* gas-phase dissociative ionization e⁻ + MoCl5(NHMe2) → MoCl4(NHMe2) + Cl⁺ + 2 e⁻: r2SCAN-D4//ωB97X-D3(BJ) (remark: not checked against measurements) minimum energy thermochemically required for the reaction at 0 K 15.08 eV
* gas-phase dissociative electron attachment e⁻ + GeCl4(NHMe2) → GeCl3(NHMe2) + Cl⁻: r2SCAN-D4//ωB97X-D3(BJ) (remark: not checked against measurements) minimum energy thermochemically required for the reaction at 0 K -0.40 eV
* gas-phase electron-impact dissociative ionization PO2Br + e⁻ → O⁺ + POBr + 2e⁻: r2SCAN-D4//ωB97X-D3(BJ) (remark: not checked against measurements) minimum energy thermochemically required for the reaction at 0 K 18.73 eV
* the gas-phase ion-pair formation e⁻ + ZrOI → ZrO⁺ + I⁻ + e⁻: ωB97M-V//ωB97X-D3(BJ) (remark: not checked against measurements) minimum energy thermochemically required for the reaction at 0 K 7.05 eV
* gas-phase dissociative ionization e⁻ + Mo(iPrCp)2H2 → Mo(iPrCp)2H⁺ (rearranged) + H + 2 e⁻: B2GP-PLYP-D3(BJ)//ωB97X-D3(BJ) (remark: not checked against measurements; a ground state's spin is unsure) minimum energy thermochemically required for the reaction at 0 K 8.51 eV
* the gas-phase dissociative ionization e⁻ + RhF → Rh + F⁺ + 2 e⁻: CCSD(T)//ωB97X-D3(BJ) (remark: not checked against measurements; a ground state's spin is unsure; an atom's spin-orbit lowering may be too small) minimum energy thermochemically required for the reaction at 0 K 21.28 eV
* gas-phase dissociative ionization e⁻ + n-C4F9 → 1-C4F8⁺ + F + 2 e⁻, parent molecule: nonafluorobutyl radical: PBE0-D3(BJ)//ωB97X-D3(BJ) (remark: not checked against measurements) minimum energy thermochemically required for the reaction at 0 K 12.60 eV
* gas-phase ion-pair formation e⁻ + MnMe(CO)2 → Mn(CO)2⁺ + CH3⁻ + e⁻: CCSD(T)//ωB97X-D3(BJ) (remark: not checked against measurements) minimum energy thermochemically required for the reaction at 0 K 8.71 eV
* gas-phase ion-pair formation e⁻ + Ge(OH)(hfac) → Ge(OH)⁺ + hfac⁻ + e⁻, hfac: hexafluoroacetylacetonato: ωB97M-V//ωB97X-D3(BJ) (remark: not checked against measurements) minimum energy thermochemically required for the reaction at 0 K 6.98 eV
* gas-phase DEA reaction C5F12 + e⁻ → CF3CF2CF2CF2CF2 + F⁻, parent molecule: perfluoropentane: B2GP-PLYP-D3(BJ)//ωB97X-D3(BJ) (remark: not checked against measurements) minimum energy thermochemically required for the reaction at 0 K 1.82 eV
* dissociative attachment of a free electron to an isolated PbF molecule to form Pb⁻ and F: B2GP-PLYP-D3(BJ)//ωB97X-D3(BJ) (remark: not checked against measurements) minimum energy thermochemically required for the reaction at 0 K 3.67 eV
* gas-phase dissociative ionization e⁻ + Cu(CNMe) → Cu⁺ + CNMe + 2 e⁻, CNMe: methyl isocyanide: r2SCAN-D4//ωB97X-D3(BJ) (remark: not checked against measurements) minimum energy thermochemically required for the reaction at 0 K 9.41 eV
* gas-phase dissociative electron attachment e⁻ + EtCpH → C7H9⁻ (SMILES C[CH]C1=CC=CC1) + H, parent molecule: 1-ethylcyclopentadiene: CCSD(T)//ωB97X-D3(BJ) (remark: not checked against measurements) minimum energy thermochemically required for the reaction at 0 K 2.88 eV
* the gas-phase dissociative ionization e⁻ + Ir(Me-amd)(CO)2 → Ir(CO)2 + Me-amd⁺ (rearranged) + 2 e⁻, Me-amd: N,N'-dimethylacetamidinato: ωB97M-V//ωB97X-D3(BJ) (remark: not checked against measurements) minimum energy thermochemically required for the reaction at 0 K 12.36 eV
* gas-phase dissociative ionization e⁻ + SiMe3Cl → SiMe2Cl⁺ + CH3 + 2 e⁻: PBE0-D3(BJ)//ωB97X-D3(BJ) (remark: not checked against measurements) minimum energy thermochemically required for the reaction at 0 K 10.57 eV
* the gas-phase ion-pair formation e⁻ + Al(O)H → AlH⁺ + O⁻ + e⁻: CCSD(T)//ωB97X-D3(BJ) (remark: not checked against measurements) minimum energy thermochemically required for the reaction at 0 K 12.11 eV
* gas-phase DEA reaction LuBr3 + e⁻ → LuBr2 + Br⁻: PBE0-D3(BJ)//ωB97X-D3(BJ) (remark: not checked against measurements) minimum energy thermochemically required for the reaction at 0 K 1.23 eV
* gas-phase reaction e + AlH(AsH3) → AsH3⁺ + AlH + 2e: B2GP-PLYP-D3(BJ)//ωB97X-D3(BJ) (remark: not checked against measurements; the neutral has a lower form) minimum energy thermochemically required for the reaction at 0 K 9.85 eV
* RuI3⁺ formation from gas-phase RuI4 (e⁻ + RuI4 → RuI3⁺ + I + 2e⁻): r2SCAN-D4//ωB97X-D3(BJ) (remark: not checked against measurements; includes a large, rough spin-orbit shift; a ground state's spin is unsure) minimum energy thermochemically required for the reaction at 0 K 10.04 eV
* gas-phase dissociative electron attachment e⁻ + Pd(allyl)(OH) → Pd(allyl) + OH⁻: CCSD(T)//ωB97X-D3(BJ) (remark: not checked against measurements) minimum energy thermochemically required for the reaction at 0 K 1.84 eV
* the gas-phase dissociative ionization e⁻ + LaCl3(AsH3) → LaCl3⁺ + AsH3 + 2 e⁻: B2GP-PLYP-D3(BJ)//ωB97X-D3(BJ) (remark: not checked against measurements) minimum energy thermochemically required for the reaction at 0 K 10.86 eV
* gas-phase ion-pair formation e⁻ + HfCpCl → HfCl⁺ + Cp⁻ + e⁻: B2GP-PLYP-D3(BJ)//ωB97X-D3(BJ) (remark: not checked against measurements; a ground state's spin is unsure) minimum energy thermochemically required for the reaction at 0 K 9.89 eV
* the gas-phase dissociative ionization e⁻ + ZrCl2Br → ZrClBr + Cl⁺ + 2 e⁻: ωB97M-V//ωB97X-D3(BJ) (remark: not checked against measurements) minimum energy thermochemically required for the reaction at 0 K 18.24 eV
* gas-phase DEA reaction IrF2Cl2 + e⁻ → IrF2Cl + Cl⁻: PBE0-D3(BJ)//ωB97X-D3(BJ) (remark: not checked against measurements) minimum energy thermochemically required for the reaction at 0 K -0.85 eV